Computed values

Calculations on the (20-1) surface of Cu4Al4(SO4)7(SeO4) [Cm] with r2SCAN yield a specific surface energy of 0.43 J m-2. Calculations on an intermetallic Mg6Cu2In(111) slab [Immm, orthorhombic] with LDA yield a specific surface energy of 0.88 J m-2.